DFT results

Q: What does DFT-PBEsol give for tetragonal Rb2TeBr4I2 in I4/m?
A: The stiffness matrix element C13 is 8.83 GPa, the stiffness matrix element C33 is 19.13 GPa, the stiffness matrix element C44 is 4.80 GPa, the Poisson's ratio (Voigt–Reuss–Hill average) is 0.315, the polycrystalline longitudinal sound velocity is 1.966 km s⁻¹ and the transverse acoustic velocity vT in polycrystalline form is 1.021 km s⁻¹.

Q: What does HSE12s give for ZrSiNbN3 in P3m1?
A: The cell volume per atom is 9.8 Å3/atom.